Formula  Space group  Theory  Result
La3YSe6  #58  HSE06  calculated Eg (direct) 1.08 eV; calculated Eg^SOC 1.02 eV
C4H12O14P2Zn  #2  HSE06  calculated Eg (direct) 6.55 eV; calculated Eg^SOC 6.24 eV
FrBi5S8  #12  r²SCAN+rVV10  calculated Eg (direct) 1.41 eV; calculated Eg^SOC 0.83 eV; calculated direct band gap with SOC 0.95 eV
Co5MnSe8  #216  r2SCAN  calculated Eg (direct) 0.58 eV
Bi14O20(SeO4)  #1  HSE06  calculated Eg (direct) 3.84 eV; calculated Eg^SOC 3.46 eV; calculated direct band gap with SOC 3.49 eV
MgSeF6  #14  HSE06  calculated Eg (direct) 6.03 eV; calculated Eg^SOC 5.87 eV
Ba2Ce3S8  #12  r²SCAN+rVV10  calculated Eg (direct) 1.39 eV
C14H18N4Se2  P-1  HSE06  calculated Eg (direct) 3.49 eV; calculated Eg^SOC 3.49 eV
NiIr2F9  #150  HSE06  calculated Eg (direct) 0.45 eV
barium ruthenium trioxide  #156  HSE06  calculated Eg (direct) 1.68 eV
BiInTe2  R3m  HSE06  calculated Eg (direct) 0.34 eV; calculated Eg^SOC 0.00 eV
KTaI3Cl3  R3m  HSE06  calculated Eg (direct) 1.95 eV; calculated Eg^SOC 1.61 eV; calculated direct band gap with SOC 1.61 eV
CsKSnSeS2  #12  HSE06  calculated Eg (direct) 3.17 eV; calculated Eg^SOC 3.00 eV; calculated direct band gap with SOC 3.10 eV
beta-K2SO4-type dirubidium tetrachlorocobaltate  -  HSE06  calculated Eg (direct) 4.59 eV
dilithium tartrate  #20  HSE06  calculated Eg (direct) 6.28 eV; calculated Eg^SOC 6.24 eV
GeIrSe  #4  HSE06  calculated Eg (direct) 1.52 eV; calculated Eg^SOC 1.26 eV; calculated direct band gap with SOC 1.26 eV
CaCrNpO6  #163  r²SCAN+U  calculated Eg (direct) 0.47 eV; calculated Eg^SOC 0.29 eV
P2NHF4  #14  HSE06  calculated Eg (direct) 6.05 eV; calculated Eg^SOC 6.05 eV
BaCuP  #187  HSE06  calculated Eg (direct) 0.74 eV; calculated Eg^SOC 0.30 eV; calculated direct band gap with SOC 0.73 eV
BaZnF4  Cmc21  GW (G0W0@r²SCAN)  calculated Eg (direct) 8.99 eV; QP renormalization factor Z_VBM 0.81; QP weight at the CBM 0.88; calculated Eg^SOC 8.94 eV; calculated direct band gap with SOC 8.98 eV
KPb2ScCl8  P2/m  r²SCAN+rVV10  calculated Eg (direct) 3.48 eV; calculated Eg^SOC 3.11 eV
Rb4Ni3F10  #139  HSE06  calculated Eg (direct) 6.15 eV
Cs2K2CdAs2  #166  r²SCAN+rVV10  calculated Eg (direct) 1.04 eV
KYHP3O10  #2  HSE06  calculated Eg (direct) 7.54 eV; calculated Eg^SOC 7.47 eV